DFT results

With HSE06 on r2SCAN geometries, we obtain for a Zn atom (neighbours O at 2.03, 2.04, 2.07 and 2.22 Å; H at 1.71 Å; nearest metal Zn at 3.08 Å; 1.71 Å from the defect) at interstitial H (charge -1; as H on metal; nearest metals Zn at 1.7 Å, In at 1.9 Å, Zn at 2.6 Å, Zn at 3.4 Å and Ga at 3.4 Å) in amorphous InGaZnO4 (remark: such values missed their lab check; a learned potential made the glass; usually not the lowest form at this charge) a zinc-67 quadrupolar coupling C_Q of 9.9 MHz and an EFG asymmetry parameter η of 0.56.